| formula | method | remark | result |
|---|---|---|---|
| InP/In0.5625Al0.4375As0.5625P0.4375 on InP(001) | HSE06+SOC | - | conduction band offset ΔEc (positive if lower in InP) 0.322 eV; valence band offset ΔEv (positive if lower in In0.5625Al0.4375As0.5625P0.4375) -0.091 eV; theoretical bandgap of InP 1.384 eV; theoretical bandgap of In0.5625Al0.4375As0.5625P0.4375 1.614 eV |
| ThNi2(10-11) deposited on TaAs2(100) | r2SCAN+rVV10 | - | work per unit area to separate the interface into two free surfaces 2.89 J m-2; minimum distance across the interface d_min 2.27 angstrom; contact potential difference Φ(ThNi2) − Φ(TaAs2) -1.70 eV |
| Al0.5625Ga0.4375As/GaAs0.9375Sb0.0625 on GaAs0.9375Sb0.0625(001) | HSE06+SOC | - | conduction band offset ΔEc (positive if lower in Al0.5625Ga0.4375As) -0.406 eV; valence band offset ΔEv (positive if lower in GaAs0.9375Sb0.0625) -0.410 eV; theoretical bandgap of Al0.5625Ga0.4375As 1.924 eV; theoretical bandgap of GaAs0.9375Sb0.0625 1.107 eV |
| film of Al0.9Hf0.1O1.33N0.15 on GaN | r2SCAN with hybrid band edges | a learned potential made the glass; this method failed a lab check: barrier for electrons | electron tunneling barrier 2.149 eV |
| largely disordered Sr3Mo in contact with HfSiO4, with 7 interfacial O atoms per nm² | DFT-r2SCAN | a learned potential made the glass | Φm,vac (separated metal slab) 2.635 eV |
| VSi2/GaP(100) interface | r2SCAN with HSE06 band edges | this method failed a lab check: a barrier's change between two contacts on one III–V crystal; this method failed a lab check: a barrier's change between two nitrides or other such compounds on Si or Ge | n-type Schottky barrier height 1.28 eV; p-type Schottky barrier height 0.95 eV |
| Yb on CdS(0001) | r2SCAN with HSE06 band edges | this method failed a lab check: a barrier's change between two contacts on one III–V crystal; this method failed a lab check: a barrier's change between two nitrides or other such compounds on Si or Ge | n-type Schottky barrier height 0.06 eV; p-type Schottky barrier height 2.10 eV |
| PdZn on F-terminated diamond(110) | r2SCAN with HSE06 band edges | this method failed its lab check | n-type Schottky barrier height 0.45 eV; p-type Schottky barrier height 4.85 eV |
| InGaAs2(100) [zincblende (110)]/SrP(10-10) interface | r2SCAN+rVV10 with HSE06 band edges | - | valence band offset ΔEv (positive if lower in SrP) -0.14 eV; conduction band offset ΔEc (positive if lower in SrP) -0.72 eV |
| bilayer with MoTe2 on top of InSe | r2SCAN+rVV10 with HSE06 band edges | this method failed a lab check: barrier for holes | valence band offset ΔEv (positive if lower in MoTe2) -1.311 eV |
| Ru(0001)/ThO2(111) stack | r2SCAN+rVV10 | - | interlayer distance at the interface 1.85 angstrom |
| CdS0.3125Se0.625Te0.0625/ZnTe on GaSb(001) | HSE06+SOC | - | conduction band offset ΔEc (positive if lower in CdS0.3125Se0.625Te0.0625) 1.315 eV; valence band offset ΔEv (positive if lower in ZnTe) -0.783 eV; theoretical bandgap of CdS0.3125Se0.625Te0.0625 1.427 eV; theoretical bandgap of ZnTe 1.959 eV |
| 1L MoTe2 contacted by NiSi2(110) | r2SCAN+rVV10 | - | work per unit area to rigidly separate the interface 0.397 J m-2; equilibrium interlayer distance deq 3.41 angstrom; work function Φ of the contact 4.837 eV; vacuum-level shift ΔE_vac upon sheet adsorption -0.332 eV |
| HfH2 on ZnO(0001) | r2SCAN with HSE06 band edges | this method failed its lab check | n-type Schottky barrier height -0.36 eV; p-type Schottky barrier height 2.86 eV |
| Sb(0001)/SrF2(111) stack | r2SCAN+rVV10 | this method failed a lab check: a work of adhesion's change between two substrates | reversible work per unit area to separate the interface into two free surfaces 0.21 J m-2; work of adhesion (capped at twice the metal surface energy) 0.21 J m-2; Young–Dupré contact angle 108 degrees |
| interface of ZnSe0.875S0.125 with ZnTe0.4375S0.5625, (001) orientation, at the in-plane lattice constant of GaAs | HSE06+SOC | - | conduction band offset ΔEc (positive if lower in ZnSe0.875S0.125) 0.319 eV; valence band offset ΔEv (positive if lower in ZnTe0.4375S0.5625) -0.481 eV; theoretical bandgap of ZnSe0.875S0.125 2.362 eV; theoretical bandgap of ZnTe0.4375S0.5625 2.200 eV |
| Pb3Ir in contact with Al2O3 | r2SCAN with HSE06 band edges | a learned potential made the glass; doubtful | p-type Schottky barrier height 4.292 eV |
| Ni2In3/GaN(0001) interface | DFT-r2SCAN | - | interfacial energy γ 1.68 J m-2 |
| Pb(001) on Pd2Si(0001) (Fe2P structure) | r2SCAN+rVV10 | - | reversible work per unit area to separate the interface into two free surfaces 1.89 J m-2; work of adhesion (capped at twice the metal surface energy) 0.93 J m-2; Young–Dupré contact angle 0 degrees; interlayer distance at the interface 2.05 angstrom |
| bilayer with BiTeBr on top of PbI2 | r2SCAN+rVV10 | - | binding energy per unit area 8.49 meV/Å^2; van der Waals gap 3.59 angstrom; dipole-induced potential step at the interface 0.025 eV |
| Ni(111)/NbSi2(11−21) stack | r2SCAN+rVV10 | - | interlayer distance at the interface 1.78 angstrom |
| La2Zr2O7(110) deposited on body-centered cubic W(110) | r2SCAN+rVV10 | an idealized interface; this method failed its lab check | reciprocal of the relaxed-ion interface capacitance per unit area 0.6 m²/F; relaxed-ion interfacial contribution to the equivalent oxide thickness 0.2 angstrom |
| In(101) on ThO2(110) (fluorite structure) | r2SCAN+rVV10 | this method failed a lab check: a work of adhesion's change between two substrates | reversible work per unit area to separate the interface into two free surfaces 0.88 J m-2; work of adhesion (capped at twice the metal surface energy) 0.88 J m-2; Young–Dupré contact angle 45 degrees |
| K on GaP(110) | DFT-r2SCAN | - | interfacial energy γ 0.04 J m-2 |
| CaO2(001) deposited on rhombohedral LaAlO3(01-12) | r2SCAN+rVV10 | - | minimum distance across the interface d_min 2.07 angstrom |
| Ru(0001)/LaInO3(010) stack | r2SCAN+rVV10 | - | interlayer distance at the interface 1.89 angstrom |
| Ibam SiS2(010) on Pnma Sb2Se3(100) | r2SCAN+rVV10 with HSE06 band edges | - | valence band offset ΔEv (positive if lower in Sb2Se3) -1.50 eV; conduction band offset ΔEc (positive if lower in Sb2Se3) 1.03 eV |
| Ti2O3(0001) deposited on K2S(111) | r2SCAN+rVV10 | - | minimum distance across the interface d_min 2.43 angstrom; interfacial dipole shift 3.10 eV |
| amorphous Sr0.6Ta0.4O1.6 on 4H-SiC | r2SCAN with hybrid band edges | a learned potential made the glass | hole tunneling barrier 3.152 eV |
| RuAl on β-Ga2O3(100) | r2SCAN with HSE06 band edges | this method failed its lab check | n-type Schottky barrier height 0.76 eV; p-type Schottky barrier height 3.42 eV |
| interface of MgTe0.4375Se0.5625 with GaSb, (110) orientation, at the in-plane lattice constant of GaSb | HSE06+SOC | - | valence band offset ΔEv (positive if lower in GaSb) -1.862 eV; theoretical bandgap of MgTe0.4375Se0.5625 2.877 eV; theoretical bandgap of GaSb 0.593 eV |
| NbPtSi/SiGe(100) interface | DFT-r2SCAN | - | interfacial energy γ 0.76 J m-2 |